Simulation summary

Crystal & Functional & Remark & Result \\
\hline
amorphous (In$_2$O$_3$)$_{0.818}$(SnO$_2$)$_{0.182}$ & r²SCAN & a learned potential made the glass & DC dielectric constant 15.9 \\
amorphous Ge50Te36Se14 & r²SCAN with HSE06's shift & a learned potential made the glass; this method failed a lab check: Tauc gap, between like materials & calculated Tauc optical gap 0.415 eV \\
amorphous Si$_{0.63}$Sr$_{0.37}$O$_{0.732}$N$_{0.599}$ & r²SCAN with HSE06's shift & a learned potential made the glass & calculated Tauc optical gap 4.84 eV; n(633 nm) 1.802 \\
amorphous Hf43Zr24Mg19Si14 oxide & r²SCAN & a learned potential made the glass & DC dielectric constant 16.1 \\
amorphous Ta67Ga19Ba14 oxide & r²SCAN+rVV10 & a learned potential made the glass & density ρ 7.123 g/cm^3; Young modulus 84.2 GPa; average cation coordination 5.89; average nearest-neighbor bond length 2.127 angstrom; energy of formation -2.93 eV per atom \\
amorphous Zn59Ga41 oxide & r²SCAN & a learned potential made the glass & DC dielectric constant 11.4 \\
amorphous (HfO$_2$)$_{0.7}$(SiO$_2$)$_{0.24}$(SrO)$_{0.06}$ & r²SCAN+rVV10 & a learned potential made the glass & density ρ 7.429 g/cm^3; Young modulus 111 GPa; average cation coordination 5.80; average nearest-neighbor bond length 2.061 angstrom; energy of formation -3.51 eV per atom \\
amorphous (In$_2$O$_3$)$_{0.754}$(SiO$_2$)$_{0.158}$(ZnO)$_{0.088}$ & r²SCAN with HSE06's shift & a learned potential made the glass & n(633 nm) 2.075 \\
amorphous (TiO$_2$)$_{0.701}$(La$_2$O$_3$)$_{0.299}$ & r²SCAN+rVV10 & a learned potential made the glass & density ρ 5.197 g/cm^3; Young modulus 104 GPa; average cation coordination 6.43; average nearest-neighbor bond length 2.253 angstrom; energy of formation -3.59 eV per atom \\
amorphous Zr39La32Ti29 oxide & r²SCAN & a learned potential made the glass & DC dielectric constant 24.6 \\
amorphous Si$_{76}$N$_{24}$ (at.%, density 2.589 g/cm³) & r²SCAN+rVV10 & a learned potential made the glass & Young modulus 154 GPa; average coordination number 3.77; average nearest-neighbor bond length 2.124 angstrom; energy of formation -0.234 eV per atom; mean normal stress (positive in compression) 0.44 GPa \\
amorphous (HfO$_2$)$_{0.611}$(ZrO$_2$)$_{0.301}$(Ta$_2$O$_5$)$_{0.036}$(SiO$_2$)$_{0.052}$ & r²SCAN & a learned potential made the glass & DC dielectric constant 18.9 \\
amorphous Si$_{36}$Sb$_{10}$Se$_{40}$S$_{14}$ & r²SCAN with HSE06's shift & a learned potential made the glass & n(1550 nm) 2.436 \\
amorphous (Al$_2$O$_3$)$_{0.681}$(SiO$_2$)$_{0.319}$ & r²SCAN & a learned potential made the glass & DC dielectric constant 7.63 \\
amorphous Ag$_{19}$Ge$_{13}$Se$_{44}$S$_{24}$ & r²SCAN with HSE06's shift & a learned potential made the glass; this method failed a lab check: Tauc gap, between like materials & calculated Tauc optical gap 1.19 eV \\
amorphous (Al$_2$O$_3$)$_{0.458}$(HfO$_2$)$_{0.473}$(Ta$_2$O$_5$)$_{0.069}$ & r²SCAN with HSE06's shift & a learned potential made the glass & calculated Tauc optical gap 5.20 eV; n(633 nm) 1.876 \\
amorphous Al58Hf25Sr11Zr6 oxynitride with 43% N & r²SCAN with HSE06's shift & a learned potential made the glass & calculated Tauc optical gap 3.70 eV; n(633 nm) 2.065 \\
amorphous Ge$_{50}$Si$_{14}$Se$_{36}$ & r²SCAN & a learned potential made the glass & DC dielectric constant 14.3 \\
amorphous (Al$_2$O$_3$)$_{0.22}$(SiO$_2$)$_{0.425}$(K$_2$O)$_{0.197}$(B$_2$O$_3$)$_{0.157}$ & r²SCAN+rVV10 & a learned potential made the glass & average nearest-neighbor bond length 2.129 angstrom; energy of formation -2.87 eV per atom \\
amorphous (In$_2$O$_3$)$_{0.333}$(SnO$_2$)$_{0.387}$(ZnO)$_{0.28}$ & r²SCAN & a learned potential made the glass & DC dielectric constant 15.4 \\
amorphous (HfO$_2$)$_{0.5}$(TiO$_2$)$_{0.39}$(MgO)$_{0.11}$ & r²SCAN & a learned potential made the glass & DC dielectric constant 20.7 \\
amorphous (SnO$_2$)$_{0.38}$(ZrO$_2$)$_{0.304}$(ZnO)$_{0.228}$(In$_2$O$_3$)$_{0.087}$ & r²SCAN with HSE06's shift & a learned potential made the glass & calculated Tauc optical gap 3.24 eV; n(633 nm) 2.079 \\
amorphous (In$_2$O$_3$)$_{0.614}$(Al$_2$O$_3$)$_{0.14}$(SiO$_2$)$_{0.246}$ & r²SCAN+rVV10 & a learned potential made the glass & density ρ 5.832 g/cm^3; Young modulus 109 GPa; average cation coordination 5.29; average nearest-neighbor bond length 2.056 angstrom; energy of formation -2.19 eV per atom \\
amorphous (Ta$_2$O$_5$)$_{0.37}$(SiO$_2$)$_{0.137}$(TeO$_2$)$_{0.493}$ & r²SCAN+rVV10 & a learned potential made the glass & density ρ 6.322 g/cm^3; Young modulus 69.8 GPa; average cation coordination 4.86; average nearest-neighbor bond length 1.923 angstrom; energy of formation -2.39 eV per atom \\
amorphous Si$_{61}$N$_{34}$O$_5$ (density 2.690 g/cm³) & r²SCAN+rVV10 & a learned potential made the glass & Young modulus 175 GPa; average coordination number 3.55; average nearest-neighbor bond length 1.966 angstrom; energy of formation -0.708 eV per atom; mean normal stress (positive in compression) -0.089 GPa \\
amorphous (SiO$_2$)$_{0.59}$(TiO$_2$)$_{0.254}$(Al$_2$O$_3$)$_{0.121}$(B$_2$O$_3$)$_{0.035}$ & r²SCAN & a learned potential made the glass & DC dielectric constant 6.33 \\
amorphous Ti$_{55}$Ta$_{30}$Cu$_{15}$ & r²SCAN & a learned potential made the glass & density ρ 8.922 g/cm^3; average coordination number 12.4; average nearest-neighbor bond length 2.875 angstrom; energy of formation 0.115 eV per atom \\
amorphous (Ta$_2$O$_5$)$_{0.818}$(PbO)$_{0.182}$ & r²SCAN+rVV10 & a learned potential made the glass & density ρ 7.523 g/cm^3; Young modulus 77.2 GPa; average cation coordination 5.61; average nearest-neighbor bond length 2.021 angstrom; energy of formation -2.92 eV per atom \\
amorphous Ge21As5Se74 & r²SCAN+rVV10 & a learned potential made the glass & density ρ 4.212 g/cm^3; Young modulus 13.4 GPa; average coordination number 2.47; average nearest-neighbor bond length 2.382 angstrom; energy of formation -0.123 eV per atom \\
amorphous Hf$_{0.78}$Al$_{0.22}$O$_{1.446}$N$_{0.296}$ & r²SCAN with HSE06's shift & a learned potential made the glass & calculated Tauc optical gap 4.15 eV; n(633 nm) 2.153 \\
amorphous (In$_2$O$_3$)$_{0.404}$(SnO$_2$)$_{0.382}$(SiO$_2$)$_{0.147}$(Al$_2$O$_3$)$_{0.066}$ & r²SCAN with HSE06's shift & a learned potential made the glass & n(633 nm) 1.996 \\
amorphous (Ta$_2$O$_5$)$_{0.681}$(BaO)$_{0.319}$ & r²SCAN+rVV10 & a learned potential made the glass & density ρ 7.271 g/cm^3; Young modulus 74.0 GPa; average cation coordination 6.20; average nearest-neighbor bond length 2.185 angstrom; energy of formation -3.13 eV per atom \\